[HSE06+D3] monoclinic Be2 F3 I1 (space group Cm, No. 8): average distance from the F site to its 2 nearest neighbors = 1.559 Å